Computed values

According to HSE, the (100) surface of CaZn2AlSi in I-4m2 (10.0 Å film) has a density of states within about 0.2 eV of the Fermi level of 0.272 states/eV per atom. According to MACE-MPA-0 (machine-learned potential), a (001)-oriented surface of inverse perovskite Sr₃GeO in Pnma (14.1 Å slab) (remark: doubtful: the cell's symmetry or starting geometry may have kept it from a lower structure) has a surface energy of 0.51 J/m2. According to optB86b-vdW, a neutral Se-on-Te antisite in trigonal ordered Hf₀.₅Ti₀.₅SeTe in P-3m1 (pure-element reservoirs, 54-atom supercell) (remark: doubtful: it includes the strain energy of another functional's geometry) has a formation energy of -0.80 eV. According to MACE-MPA-0 (machine-learned potential), monoclinic In₃Ga₃AsP₅ in Pm has a formation energy of -0.23 eV/atom. According to r²SCAN, Al substituting for Cd in cinnabar-type CdTe in P3121 (1 in 12) has a computed widest gap near the Fermi level of 0.565 eV and a computed gap between filled and empty levels of 0.000 eV. Measurements on undoped CdTe (phase not stated) find a band gap of 1.5 eV (rounded value). At the GGA-PBEsol level, cubic Ca₃PBr₃ in Pm-3m shows a formation energy of -1.88 eV/atom. At the GGA-PBEsol level, monoclinic PdAuBi₄ in P2₁/c shows a lowest optical phonon at the zone centre (negative if imaginary) of 22.04 cm⁻¹. At the DFT-LDA level, a Ge atom occupying a Sb lattice site (5-fold site) in tetragonal CuTi₂Sb₃ in P-4m2 (1 in every 12 substituted) (remark: doubtful: it includes the strain energy of another functional's geometry) shows a substitution energy of 0.59 eV.